With r2SCAN-D4/SMD//B3LYP-D4 with no outer waters, we obtain for the aqueous conversion of [Ru(NH2OH)(OH)(H2O)4]²⁺ (octahedral, doublet, ligand bound by 1 amine N, protonated at O on N) to [Ru(NH2OH)(OH)(H2O)4]²⁺ (octahedral, doublet, ligand bound by 1 O on N, protonated at amine N) (ligand, in any protonation state: hydroxylamine) (remark: not checked against measurements) a standard Gibbs free energy change at 25 °C of 2.7 kJ mol⁻¹.
With r2SCAN+rVV10, we obtain for the etch step (*Si)2Si(OH)2 + HF(g) → (*Si)SiF(OH)2 + *SiH (HF breaking the Si-Si back bond; once the site has reacted with 1 H2O) on Si(100)-(2×1), with one H on each dimer atom (1.18 nm² cell) (remark: not checked against measurements) an E_ads of the reactant prior to reaction (more negative = stronger binding) of -0.45 eV and an energy change from the separated reactants to the product of -1.32 eV.
With r2SCAN+rVV10, we obtain for RuCp2 adsorbed on dried amorphous SiO2, with strained, exposed Si and 1.4 free OH per nm² (coverage 0.69 per nm², intact) (remark: one small patch, and a learned potential made the glass; the surface is metastable, as it has a lower form) a smallest interatomic distance between non-bonded adsorbate Ru and surface H atoms of 2.75 Å and a largest change in Ru-C bond length on adsorption of 0.015 Å.
With optB88-vdW//rev-vdW-DF2, we obtain for the loss of one H atom from adsorbed HCOOH to the Mo(110) surface, leaving HCOO* and H*, at a fluorine precoverage of 7.1 atoms per nm² (1.12 nm² cell) (remark: the same calculation in rev-vdW-DF2 missed its lab check on clean surfaces' barriers; the layer rearranges into a higher form than its reference, and a lower one may exist; any barrier to entering the layer is left out; further bonds break past the saddle) an apparent activation barrier, referenced to the gas-phase reactant of -0.55 eV.
With PBE0-D3(BJ) on r2SCAN+rVV10 geometries, we obtain for the reaction Al-O + H2O → Al-OH + H-O of one molecule with one Al-O bond in amorphous Al2SiO5 (at the bond with the lowest transition state found) (remark: barely checked against measurements; a learned potential made the glass; probably about 0.2 eV too low, to judge by coupled cluster on molecules; the search is unsure in glasses with a metal; a higher saddle may lie on the way) a barrier to reaction from the molecule's energetically most favourable state beside the bond of 0.50 eV.
With harmonic transition-state theory on rev-vdW-DF2, we obtain for the reaction Ru(tmm)(CO)3* → Ru(CO)3* + tmm* on Ru(0001) precovered with 3.8 NH per nm² (1.59 nm² cell, tmm: trimethylenemethane) (remark: this method missed its lab check on clean surfaces' barriers; the barrier may be too high, as the path starts above the reactants' lowest state; DFT didn't follow the whole path; may be too fast, as any rise to the separated fragments isn't counted) a log10 of the probability of reaction per impinging gas molecule at 300 °C, provided the layer does not block it of 0.0.
Calculations on the reaction N-Hf(NEtMe)3* + N2H4 → N-Hf(NEtMe)2(NHNH2)* + HNEtMe (co-reactant's ligand exchange; following N-H* + Hf(NEtMe)4 → N-Hf(NEtMe)3* + HNEtMe; the grafted Hf is bonded to one NH and one NH2 of the surface) on β-Si₃N₄(0001) terminated with 6.0 NH₂ and 6.0 NH groups per nm² (1.50 nm² cell) with rev-vdW-DF2//r2SCAN+rVV10 (remark: not checked against measurements) yield an adsorption energy before reaction, E(adsorbed) − E(separated) of -0.76 eV, an E_rxn (separated products vs. separated reactants) of -0.17 eV, a ΔE_rxn from the separated reactants to the separated products, at the most favourable site found of -0.45 eV, a reaction energy to the adsorbed product state, referenced to the separated reactants, before desorption of -0.26 eV and an energy required to desorb the gaseous product of 0.09 eV.
With rev-vdW-DF2, we obtain for the reaction Ta(HI)(NH)I2* → Ta(NH)I2* + HI* on N-terminated ε-TaN(10-11) (remark: this method missed its lab check; only an estimate, as no saddle converged) a forward activation barrier from the adsorbed reactant of 0.15 eV.